Computed values

With r2SCAN+rVV10, we obtain for tetrakis(dimethylamido)hafnium adsorbed on a full inhibitor layer of acetic acid (bound by AcOH + OH* → C2H3O2* + H2O; 5.4 per nm²), less one molecule per cell, on amorphous Al2O3 surface with an OH density of 7.2 nm⁻² (surface cell area 1.11 nm²) (remark: one patch of a glass that a learned potential made; the reference layer relaxed to a lower form; the slab has a lower form) a minimum Hf(molecule)–O(inhibitor) distance of 2.37 Å, a height of the precursor Hf atom above the topmost heavy atom of the undisturbed layer of 1.6 Å and a Bader charge of the adsorbate of 0.05 e.
With r2SCAN+rVV10, we obtain for HfCl4 adsorbed on a full inhibitor layer of acetic acid (bound by AcOH + OH* → C2H3O2* + H2O; 3.4 per nm²) on amorphous SiO2 surface with an OH density of 4.1 nm⁻² (surface cell area 1.45 nm²) (remark: one patch of a glass that a learned potential made; the slab has a lower form) a minimum Hf(molecule)–O(inhibitor) distance of 2.26 Å, a height of the precursor Hf atom above the topmost heavy atom of the undisturbed layer of -0.5 Å and a Bader charge of the adsorbate of -0.06 e.